## β-Si3N4(0001) surface with 6.0 NH2 and 6.0 NH groups per nm², etch step (*N)SiF3 + HF(g) + HF(g) → *NH + HF(g) + SiF4(g) (HF breaking the last Si-N back bond, with a second HF as the proton's relay; once the site has reacted with 2 HF; the site also has a dative bond), 1.50 nm² cell
ωB97M-V//r²SCAN+rVV10 results
remark: r2SCAN+rVV10 missed its lab check on barriers; a higher saddle may lie on the way; a lower path may exist; the reference surface relaxed to a lower form; the saddle covers only a later part of the step; the saddle covers only part of the step
reverse barrier (from the adsorbed products): 2.45 eV

## oxygen vacancy near the interface between a HfO2/SiO2 stack and Si0.5Ge0.5(001) strained to the silicon lattice, 0.3 Å into the Si0.5Ge0.5 from interface 1, the upper (001) face of Si0.5Ge0.5 against SiO2, total charge 0, reaction: Si-Si + HF → Si-F + H-Si
r2SCAN results
remark: one path at one site in one model; an end point may not be fully relaxed; more than one step, with one saddle converged; not checked against measurements
reverse barrier: 1.77 eV

## Ru(0001)-(2×2)-O surface (0.25 ML, hcp sites), reaction TiCl4 → TiCl3* + Cl* (dissociative adsorption), 1.01 nm² cell
rev-vdW-DF2//r²SCAN+rVV10 results
remark: r2SCAN+rVV10 missed its lab check on barriers; the product has a lower form; the saddle may be that of another motion
reverse barrier: 0.10 eV

## amorphous Al2O3 (bare surface), etch step COF2(g) → COF (on 1 Al and 1 O) + F (on 1 Al), with the surface's O-Al parted (COF2 breaking its C-F bond), 1.11 nm² cell
r²SCAN+rVV10 results
remark: not checked against measurements; one patch of a glass that a learned potential made; the path starts from an adduct; the saddle covers only a later part of the step; the saddle covers only part of the step
reverse barrier: 0.11 eV

## near-interface V_O, SiO2 on Si-strained Si0.5Ge0.5(001), 5.7 Å into the amorphous SiO2 from interface 1, total charge +1, reaction: Si-H-Si → Si-Si + H on a nearby anion
HISS results
remark: one path at one site in one model; the products have a lower arrangement; not checked against measurements
reverse barrier: 1.59 eV
reaction energy (final less initial state): 1.17 eV

## clean AlN(0001)-2×2 with Al adatoms, reaction Si2H6(g) → SiH3* + SiH3* (dissociative adsorption; SiH3 goes to the Al adatom and SiH3 to the Al rest atom) at an adatom and the nearest rest atom (bare Al and bare Al), 1.00 nm² cell
RPBE//r²SCAN+rVV10 results
remark: r2SCAN+rVV10 missed its lab check on barriers; one fragment hasn't reached its own site; other bonds change too; the product isn't quite the equation's; the saddle may be that of another motion
reverse barrier: 1.10 eV

## clean iridium (111) surface, reaction Hf(NMe2)4 → Hf(NMe2)3* + NMe2* (dissociative adsorption), 1.02 nm² cell
RPBE//r²SCAN+rVV10 results
remark: r2SCAN+rVV10 missed its lab check on barriers; a higher saddle may lie on the way; crowded by its periodic images; the saddle covers only a later part of the step; the saddle covers only part of the step
reverse barrier: 0.24 eV

## an O vacancy near the interface of GeO2 on Ge(001), 1.9 Å into the amorphous GeO2 from interface 1, total charge +1, reaction: Ge-H-Ge → Ge-Ge + H on a nearby anion
HSE06 results
remark: one path at one site in one model; the products have a lower arrangement; not checked against measurements
reverse barrier: 2.43 eV
reaction energy (final less initial state): -0.84 eV

## Ge(100)-(2×1) slab fully H-capped at the dimers, one H per dimer atom, etch step (*Ge)2GeI2 + I(g) → (*Ge)GeI3 + *Ge• (I• breaking the Ge-Ge back bond; once the site has reacted with 1 HI), 1.28 nm² cell
HSE06-D3(BJ)//r²SCAN+rVV10 with a ωB97M-V cluster correction results
remark: r2SCAN+rVV10 missed its lab check on barriers; a structure isn't fully relaxed; its electronic state is in doubt; semilocal DFT tends to lower or remove radicals' barriers; the saddle may be that of another motion
reverse barrier: 0.27 eV

## Si(100)-(2×1) surface with one NH2 and one H per dimer (all NH2 on the same side of the dimer row), etch step (*Si)2(*SiH)Si(NH2) + HBr(g) → (*Si)2(*SiH)SiBr + NH3(g) (HBr replacing NH2), 1.18 nm² cell
rev-vdW-DF2//r²SCAN+rVV10 results
remark: r2SCAN+rVV10 missed its lab check on barriers; a higher saddle may lie on the way; a lower path may exist; the saddle covers only a later part of the step; the saddle covers only part of the step
reverse barrier (from the adsorbed products): 0.46 eV

## a Ge dangling bond (backed by three Ge) near the interface of Al2O3 on Ge(001), 0.7 Å into the Ge from interface 1, the upper (001) face of Ge against Al2O3, total charge 0, reaction: among the atoms of Ge-H + HF, a step that breaks Ge-F, Ge-H, Ge-O, Al-O, O-Al and O-H and forms Ge-O, Ge-O, Ge-F, Al-O, Al-O, Al-F and H-H
RPBE results
remark: one path at one site in one model; a more direct path may be much lower; an end point may not be fully relaxed; may include a change elsewhere in the stack; more than one step, with one saddle converged; not checked against measurements
reverse barrier: 0.99 eV

## GaN(0001), 3/4 OH- and 1/4 H2O-terminated at the surface Ga atoms, reaction O-H* + ZnEt2 → O-ZnEt* + C2H6 (first ligand exchange), 1.05 nm² cell
ωB97M-V//r²SCAN+rVV10 results
remark: r2SCAN+rVV10 missed its lab check on barriers; a higher saddle may lie on the way; other bonds change too; the polar slab has an unscreened field; the saddle covers only a later part of the step; the saddle covers only part of the step
reverse barrier (from the adsorbed products): 0.22 eV

## missing oxygen atom near the interface of o-HfO2(100) on a-Al2O3, 0.7 Å into the amorphous Al2O3 from interface 1, total charge +1, reaction: H in the O vacancy → the vacancy + H on a nearby anion
r2SCAN results
remark: one path at one site in one model; an end point may not be fully relaxed; the path dips below its end; the products have a lower arrangement; not checked against measurements
reverse barrier: 0.04 eV
reaction energy (final less initial state): 3.63 eV

## fluorinated bixbyite In2O3(111), with 10.1 F per nm², etch step *InF3 + *O + HF(g) + HF(g) → *InF3-F + *O-H + HF(g) (HF splitting its H-F bond over InF3 and O, with a second HF as the proton's relay), at a site with one In that starts bonded to O at 2.09, O at 2.17, O at 2.29, F at 2.11, F at 2.16 and F at 2.24 Å, 1.78 nm² cell
RPBE//r²SCAN+rVV10 results
remark: not checked against measurements; a higher saddle may lie on the way; a lower path may exist; a surface atom is also pulled from its site; the saddle covers only a later part of the step; the saddle covers only part of the step; the surface has many forms, and lower ones may exist
reverse barrier (from the adsorbed products): 0.52 eV

## hydroxylated monoclinic ZrO2(-111) surface with a bridging OH density of 4.5 nm⁻², reaction O-H* + ZrCp(NMe2)3 → O-Zr(NMe2)3* + CpH (first ligand exchange), 1.33 nm² cell
HSE06-D3(BJ)//r²SCAN+rVV10 results
remark: r2SCAN+rVV10 missed its lab check on barriers; a higher saddle may lie on the way; the saddle covers only a later part of the step; the saddle covers only part of the step
reverse barrier (from the adsorbed products): 0.79 eV

## hydroxylated bixbyite Y2O3(111), with 3.1 bridging OH per nm², etch step *Y + *OH + HF(g) + HF(g) → *Y-F + HF(g) + H2O(g) (HF turning OH into H2O, with a second HF as the proton's relay), 1.94 nm² cell
r²SCAN+rVV10 results
remark: not checked against measurements; a barrierless path may exist; a higher saddle may lie on the way; the product is barely a minimum; the saddle covers only a later part of the step; the saddle covers only part of the step; the saddle may be that of another motion
reverse barrier (from the adsorbed products): 0.03 eV

## a C dangling bond (backed by three Si, a C adatom over a second-layer C) near the interface of nitrided SiO2 on the polar faces of 4H-SiC, 0.5 Å into the amorphous SiO2 from interface 1, the Si face, (0001), of 4H-SiC against nitrided SiO2, total charge +1, reaction: C-H → bare C + H in a nearby bond
HSE06 results
remark: one path at one site in one model; a route with other bond changes is lower; the bonds that change differ from those named; an end point may not be fully relaxed; more than one step, with one saddle converged; the path dips below its end; this method missed its lab check
reverse barrier: 0.47 eV

## single O vacancy near where noncrystalline Al2O3 meets the (001) face of SnO, 1.7 Å into the amorphous Al2O3 from interface 1, total charge +1, reaction: H in the O vacancy → the vacancy + H on a nearby anion
HSE06+D3(BJ) results
remark: one path at one site in one model; the products have a lower arrangement; not checked against measurements
reverse barrier: 0.51 eV
reaction energy (final less initial state): 1.71 eV

## clean w-ZnO(10-10), ligand transfer O* + TiF4 → O-TiF3* + F*, which hands F to a top Zn atom (originally bonded to 3 O), 1.34 nm² cell
RPBE//r²SCAN+rVV10 results
remark: not checked against measurements; a higher saddle may lie on the way; includes a rearrangement of the surface; the ligand ends on another atom; the saddle may be that of another motion
reverse barrier: 0.88 eV

## clean (100) surface of ZrN, etch step *Zr + *NH2 + HCl(g) → *Zr-Cl + NH3(g) (HCl turning NH2 into NH3; once the site has reacted with 2 HCl), 1.36 nm² cell
rev-vdW-DF2//r²SCAN+rVV10 results
remark: not checked against measurements; a barrierless path may exist; a higher saddle may lie on the way; the saddle covers only a later part of the step; the saddle covers only part of the step
reverse barrier (from the adsorbed products): 1.85 eV

## (101) surface of α-cristobalite SiO2 with 4.9 Q³ silanols per nm², reaction Zn-O-H* + InMe3 → Zn-O-InMe2* + CH4 (next cycle's ligand exchange; following O-H* + ZnMe2 → O-ZnMe* + CH4 and then O-ZnMe* + H2O → O-Zn(OH)* + CH4; the grafted Zn is bonded to one O and one OH of the surface), 1.63 nm² cell
HSE06-D3(BJ)//r²SCAN+rVV10 with a ωB97M-V cluster correction results
remark: r2SCAN+rVV10 missed its lab check on barriers; a lower path may exist; other bonds change too
reverse barrier (from the adsorbed products): 1.71 eV

## clean titanium (0001) surface, reaction Ti(NMe2)4 → Ti(NMe2)3* + NMe2* (dissociative adsorption), 1.19 nm² cell
r²SCAN+rVV10 results
remark: this method missed its lab check on barriers; a higher saddle may lie on the way; r2SCAN+rVV10's magnetism here may be an artefact; the saddle covers only a later part of the step; the saddle covers only part of the step
reverse barrier: 0.07 eV

## Si0.5Ge0.5(100)-(2×1), with one H on each dimer atom, reaction Si-H* + SiH3(NiPr2) → Si-SiH3* + HNiPr2 (ligand exchange on a hydrogen-ended surface), 1.22 nm² cell
HSE06-D3(BJ)//r²SCAN+rVV10 results
remark: not checked against measurements; a higher saddle may lie on the way; one random arrangement of the alloy; the by-product is still bonded
reverse barrier (from the adsorbed products): 0.44 eV

## chlorinated (-111)-oriented slab of monoclinic HfO2 with 9.2 × 10¹⁴ chlorine atoms per cm², ligand transfer Cl* + Hhfac → hfac* + HCl, which hands hfac to a top Hf atom (originally bonded to 4 O and 3 Cl), 1.31 nm² cell
rev-vdW-DF2//r²SCAN+rVV10 results
remark: r2SCAN+rVV10 missed its lab check on barriers; a far lower form of the product probably exists; a lower path may exist; includes the strain of a crowded layer; the saddle may be that of another motion
reverse barrier (from the adsorbed products): 0.65 eV

## hexagonal La2O3, clean (0001) surface, etch step *OH + *OH → *O + H2O(g) (H2O forming from OH and a neighbouring OH; once the site has reacted with 2 HF), 1.20 nm² cell
RPBE//r²SCAN+rVV10 results
remark: not checked against measurements; a higher saddle may lie on the way; other bonds change too; the initial surface may have a lower form; the saddle covers only a later part of the step; the saddle covers only part of the step
reverse barrier (from the adsorbed products): 0.38 eV

## clean anatase TiO2 (001) slab, etch step CH3F(g) → CH3 (on 1 O) + F (on 1 Ti), with the surface's Ti-O parted (CH3F breaking its C-F bond), 1.28 nm² cell
ωB97M-V//r²SCAN+rVV10 results
remark: not checked against measurements; a higher saddle may lie on the way; the saddle covers only a later part of the step; the saddle covers only part of the step; the surface is metastable, as it has a lower form
reverse barrier: 3.17 eV